According to r2SCAN+rVV10//rev-vdW-DF2, Al(CH3)2Cl adsorbed on Al/Co-terminated CoAl(110) precovered with 3.3 CH2CHCH2 per nm² (0.91 nm² cell) (remark: the same calculation in rev-vdW-DF2 missed its lab check on clean surfaces; the slab's lower magnetic state isn't used) has an energy of adsorption (negative = exothermic) of -1.83 eV. According to HSE06-D3//r2SCAN+rVV10, SiH2(NEt2)2 adsorbed on Si(111), with one Cl on each top Si atom (non-dissociative adsorption, θ = 0.65 nm⁻²) (remark: not checked against measurements; the gap nearly closes, so it's sensitive to the cell and method) has an adsorption energy, defined as E(adsorbate/surface) − E(surface) − E(free adsorbate) of -0.60 eV. At the r2SCAN+rVV10//rev-vdW-DF2 level, BH3 on the (211) surface of iridium precovered with 14.6 fluorine atoms per nm² (surface cell area 1.09 nm²) (remark: the same calculation in rev-vdW-DF2 missed its lab check on clean surfaces; the layer rearranges into a higher form than its reference, and a lower one may exist; the layer has a lower arrangement that the search missed) shows an energy of adsorption (negative = exothermic) of -2.32 eV. At the HSE06-D3//r2SCAN+rVV10 level, B2H6 adsorbed on fluorinated rutile SnO2(110), with 4.7 terminal F and 4.7 bridging F per nm² (coverage 0.78 per nm², intact) (remark: not checked against measurements; depends on the slab's thickness; at best metastable, as a reacted form is lower in r2SCAN+rVV10) shows an adsorption energy, defined as E(adsorbate/surface) − E(surface) − E(free adsorbate) of -0.31 eV.